First-principles data

Compound & System & Method & Remark & E_removal (easiest site found, any ligands from the surface) [eV] \\
\hline
reconstructed fluorinated monoclinic ZrO2(-111) surface bearing F, after adsorption of 3.0 HF/nm² & removal of one surface atom as H2O(g), 1.33 nm² slab cell & HSE06//r2SCAN+rVV10 & not checked against measurements; a rebuilt layer, which a real surface needn't reach; an upper bound & 1.38 \\